First-principles data

r2SCAN run on SrGd2F8 [C2/m] finished: nearest neighbours (Gd–F) = 2.28 Å, nearest neighbours (Sr–F) = 2.53 Å
r2SCAN run on tetragonal Ba2GaAl7 [P-4m2] finished: reflectance (450 nm) = 65 %, reflectance (550 nm) = 61 %, reflectance (633 nm) = 60 %, reflectance (650 nm) = 59 %
r2SCAN run on Mg2Ir3Zn6 [C2/m] finished: wavelength (dip in reflectance) = 510 nm, reflectance (dip in reflectance) = 43 %
r2SCAN run on FePd2Pt [P4/mmm] finished: magnetisation = 0.82 T, spin polarisation at Fermi level = -50 %